First-principles data

Y4Al4O11 (space group #6); r²SCAN; elastic constant C44 153 GPa; elastic constant C55 101 GPa; elastic constant C66 135 GPa; elastic constant C15 -5.1 GPa; elastic constant C25 -3.3 GPa; elastic constant C35 -1.3 GPa
GaAl2N3 (space group Cc); r²SCAN; elastic constant C44 108 GPa; elastic constant C55 108 GPa; elastic constant C66 145 GPa; elastic constant C15 52.8 GPa; elastic constant C25 -52.8 GPa; elastic constant C35 -0.6 GPa
SrGeOSe2 (space group #19); r²SCAN; elastic constant C44 22.9 GPa; elastic constant C55 23.0 GPa; elastic constant C66 16.4 GPa
Cu2CdSiTe2S2 (space group C2); r²SCAN; elastic constant C46 1.2 GPa
Cs2TeO3 (space group #150); r2SCAN+rVV10 and r2SCAN; elastic constant C11 39.9 GPa; elastic constant C12 22.0 GPa; elastic constant C13 13.9 GPa; elastic constant C33 37.3 GPa; elastic constant C44 6.3 GPa; elastic constant C14 -2.4 GPa
GaAs3O9 (space group #9); r²SCAN; elastic constant C44 34.3 GPa; elastic constant C55 39.6 GPa; elastic constant C66 49.6 GPa; elastic constant C15 -14.7 GPa; elastic constant C25 -3.9 GPa; elastic constant C35 -2.9 GPa
NbSb3(PO4)6 (space group R3); r²SCAN; elastic constant C15 -6.7 GPa
Zn2FeSbO6 (space group #146); r2SCAN+U and HSE06; elastic constant C15 3.1 GPa
AgZnAsS3 (space group #9); r²SCAN; elastic constant C46 -8.8 GPa
CaAl2Sb2O7 (space group #155); r²SCAN; elastic constant C11 140 GPa; elastic constant C12 70.7 GPa; elastic constant C13 22.6 GPa; elastic constant C33 118 GPa; elastic constant C44 17.3 GPa; elastic constant C14 1.7 GPa
CaZr(AsO4)2 (space group I-4m2); r²SCAN; elastic constant C11 259 GPa; elastic constant C12 47.2 GPa; elastic constant C13 98.3 GPa; elastic constant C33 366 GPa; elastic constant C44 69.5 GPa; elastic constant C66 24.9 GPa
SnV3O9 (space group #9); r2SCAN+U and HSE06; elastic constant C11 63.8 GPa; elastic constant C12 29.3 GPa; elastic constant C13 12.2 GPa; elastic constant C22 91.8 GPa; elastic constant C23 34.9 GPa; elastic constant C33 67.9 GPa